Computed values

Pd$_{7}$Co (Fm$\bar{3}$m, #225) by DFT-r2SCAN => bare Drude plasma energy 6.42 eV, energy of the lowest-lying plasmon 7.69 eV, plasmonic quality factor −ε$_{1}$/ε$_{2}$ at 633 nm 0.76, opaque-surface solar absorptance α$_{sol}$ 27 %, visible light transmission (VLT) through a 10 nm film 23 %, avg. Im ε$_{inter}$ for λ from 800 to 2500 nm 42